r2SCAN+rVV10 run on TaScO₃S (space group P-1, #2) finished: enthalpy of formation = -2.95 eV per atom
r2SCAN run on Li₇PS₂ (space group R-3, #148) finished: enthalpy of formation = -0.97 eV per atom
r2SCAN run on La5Ru3In2 (space group I213) finished: enthalpy of formation = -0.46 eV per atom
r2SCAN run on Cu₂TaCaAs₃ (space group C2, #5) finished: enthalpy of formation = -0.50 eV per atom
r2SCAN run on LaSc2Ge3 (space group C2/m) finished: enthalpy of formation = -0.83 eV per atom
r2SCAN+rVV10 run on Bi₂O₆S (space group C2/c, #15) finished: enthalpy of formation = -1.55 eV per atom
r2SCAN run on PdMnGe₂ (space group P31m, #157) finished: enthalpy of formation = -0.25 eV per atom
r2SCAN+U+rVV10 run on BiYO₄ (space group P2/c, #13), spin-restricted finished: enthalpy of formation = -2.32 eV per atom
r2SCAN+rVV10 run on FeGeTe₃ (space group Pca2₁, #29) finished: enthalpy of formation = -0.02 eV per atom
r2SCAN run on Ti₂LaN₃ (space group I4/mmm, #139) finished: enthalpy of formation = -1.57 eV per atom
r2SCAN run on Co₃Mg₃Sc₂ (space group P-3m1, #164) finished: enthalpy of formation = -0.13 eV per atom
r2SCAN run on Ni4SbAs3 (space group P-6m2) finished: enthalpy of formation = -0.25 eV per atom
r2SCAN run on Ge₂NbO₆ (space group Pc, #7) finished: enthalpy of formation = -2.13 eV per atom
r2SCAN+rVV10 run on SrSc2TiS6 (space group C2/m) finished: enthalpy of formation = -2.06 eV per atom
r2SCAN+rVV10 run on cobalt(II) bromide (space group I-42d, #122) finished: enthalpy of formation = -0.59 eV per atom; vs measured: CoBr2 (P-3m1): formation enthalpy -52.8 kcal/mol (298 K)
r2SCAN run on Hf3CN (space group R3m) finished: enthalpy of formation = -1.26 eV per atom
PBEsol run on Cr₅MnN₃ (space group Cm, #8) finished: enthalpy of formation = -0.50 eV per atom
r2SCAN run on Pd₃SrSi₅ (space group R3m, #160) finished: enthalpy of formation = -0.47 eV per atom
r2SCAN run on rock-salt AgBr (space group Fm-3m) finished: enthalpy of formation = -0.46 eV per atom; vs measured: formation enthalpy -100.4 kJ/mol (bromargyrite, 298 K)
r2SCAN run on PaInO₄ (space group P2₁2₁2, #18) finished: enthalpy of formation = -2.96 eV per atom
r2SCAN+rVV10 run on W₂S₅ (space group P1, #1) finished: enthalpy of formation = -0.78 eV per atom
r2SCAN+rVV10 run on SnTa₄As₅ (space group C2/m, #12) finished: enthalpy of formation = -0.52 eV per atom
r2SCAN+rVV10 run on SnTiO₄ (space group P-42₁m, #113) finished: enthalpy of formation = -2.63 eV per atom
r2SCAN run on scandium(III) selenide (space group Fddd, #70) finished: enthalpy of formation = -1.97 eV per atom
r2SCAN+rVV10 run on Sn₂Ca (space group Cmcm, #63) finished: enthalpy of formation = -0.47 eV per atom
r2SCAN run on RhSr₃O₅ (space group Pnnm, #58) finished: enthalpy of formation = -2.38 eV per atom
r2SCAN+rVV10 run on PtZr₂Sb₄ (space group P2₁/m, #11) finished: enthalpy of formation = -0.54 eV per atom
r2SCAN run on NiW₂Ti (space group P4/mmm, #123) finished: enthalpy of formation = -0.16 eV per atom
r2SCAN run on Cu₈IrMn₃Te₂ (space group R-3m, #166) finished: enthalpy of formation = 0.02 eV per atom
r2SCAN run on WBa₂S₅ (space group Pnma, #62) finished: enthalpy of formation = -1.55 eV per atom
r2SCAN+rVV10 run on InRu₂Sb₅ (space group Pnma, #62) finished: enthalpy of formation = -0.09 eV per atom
r2SCAN+rVV10 run on Cd₃Pr₂Sb₄ (space group P3m1, #156) finished: enthalpy of formation = -0.66 eV per atom